Calculated properties

* FeRhS₄ (iron rhodium sulfide) (space group P2₁/c, no. 14), (001) slab, 11.0 Å film: r²SCAN magnetic moment 0.17 μB/atom
* Na₂Cu₃Ge₄O₁₂ (space group P-1, no. 2): SOGGA11 (remark: not the ground state; doubtful: the moment doesn't fit the electron count, so bands are partly filled on this k-mesh) calculated widest gap near the Fermi level 1.430 eV, calculated gap between filled and empty levels 0.000 eV
* CaCu₃Sn₄O₁₂ (calcium copper tin oxide) (space group Im-3, no. 204), S atom occupying an O lattice site, 1 in 24: r²SCAN net spin moment of the cell 6 μB, largest spin moment on one atom 0.680 μB
* ScCuSe₂ (scandium copper selenide) (space group P3m1, no. 156), (11-20) slab, 7.8 Å film: HSE06 surface energy 0.50 J/m2
* BaMnRuP₂ (barium manganese ruthenium phosphide) (space group I-4m2, no. 119), (100) slab, 7.8 Å film: PBEsol magnetic moment 0.49 μB/atom
* (11-20) Th₂N₂S surface (space group P-3m1, no. 164), 15.9 Å film: HISS+SOC calculated smallest direct gap 2.665 eV
* (100) KNaCdSnS₄ surface (space group I-4, no. 82), 17.4 Å film: HSE06 calculated band gap 2.92 eV
* Mg2AuIn (space group P4/mmm), neutral B interstitial, 32-atom cell: r2SCAN+D3(BJ)+SOC density of states within about 0.4 eV of the Fermi level 0.318 states/eV per atom